Calculated properties

In8S2SeTe [No. 25], superlattice period 2 + 2 / r2SCAN / average distance d_avg from Te to the 6 nearest atoms 3.029 Å